Calculated properties

We ran transition-state theory on r2SCAN+rVV10 on Mo(CO)6 adsorbed on a full inhibitor layer of trichloro(propyl)silane (bound by Si(nPr)Cl3 → SiC3H7Cl2* + Cl*; 1.7 per nm²), less one molecule per cell, on clean TiN(100) surface (slab cell with a surface area of 1.78 nm²) (remark: not checked against measurements; its electronic state is in doubt; with estimated vibrations) and found that its Arrhenius activation energy of molecular desorption (250 °C) is 1.31 eV, its log10 of the prefactor of molecular desorption in s⁻¹ (250 °C) is 18.9, its log10 of the rate constant of molecular desorption in s⁻¹ (150 °C) is 3.3, its log10 of the rate constant of molecular desorption in s⁻¹ (250 °C) is 6.3 and its log10 of the rate constant of molecular desorption in s⁻¹ (350 °C) is 8.3.

When bis(ethylcyclopentadienyl)ruthenium adsorbed on a full inhibitor layer of bis(dimethylamino)dimethylsilane (bound by SiMe2(NMe2)2 + H* → SiC4H12N* + C2H7N; 2.0 per nm²) on a-MoO3 surface (4.1 OH nm⁻²) representing the native oxide of molybdenum (slab cell with a surface area of 1.46 nm²) is calculated with transition-state theory on HSE06-D3(BJ)//r2SCAN+rVV10 (remark: not checked against measurements; one patch of a glass that a learned potential made; with estimated vibrations), the Arrhenius activation energy of molecular desorption (250 °C) is 0.69 eV, the log10 of the rate constant of molecular desorption in s⁻¹ (150 °C) is 9.9, the log10 of the rate constant of molecular desorption in s⁻¹ (250 °C) is 11.5 and the log10 of the rate constant of molecular desorption in s⁻¹ (350 °C) is 12.6.

We ran transition-state theory on HSE06-D3(BJ)//r2SCAN+rVV10 on H2 adsorbed on amorphous HfO2 with 6.7 OH per nm², carrying the product of Ru(tmm)(CO)3 → Ru(tmm)(CO)2* + CO (slab cell with a surface area of 1.19 nm²) (remark: not checked against measurements; one patch of a glass that a learned potential made) and found that its Arrhenius activation energy of molecular desorption (250 °C) is 0.07 eV, its log10 of the rate constant of molecular desorption in s⁻¹ (150 °C) is 12.2, its log10 of the rate constant of molecular desorption in s⁻¹ (250 °C) is 12.3, its log10 of the rate constant of molecular desorption in s⁻¹ (350 °C) is 12.4 and its log10 of the rate constant of molecular desorption in s⁻¹ (450 °C) is 12.5.

We ran transition-state theory on optB88-vdW//r2SCAN+rVV10 on MoCl5 adsorbed on a full inhibitor layer of benzoic acid (bound by PhCOOH → C7H5O2* + ½ H2; 2.0 per nm²) on bare W(110) (1.48 nm² cell) (remark: not checked against measurements; the inhibitors move aside, over an unknown barrier; with estimated vibrations) and found that its Arrhenius activation energy of molecular desorption (400 °C) is 1.49 eV, its log10 of the rate constant of molecular desorption in s⁻¹ (250 °C) is 3.3, its log10 of the rate constant of molecular desorption in s⁻¹ (400 °C) is 6.6 and its log10 of the rate constant of molecular desorption in s⁻¹ (550 °C) is 8.6.